DFT results

We ran PBEsol on Sr2OBrI in C2/m and found that its Debye temperature (elastic) is 129.1 K.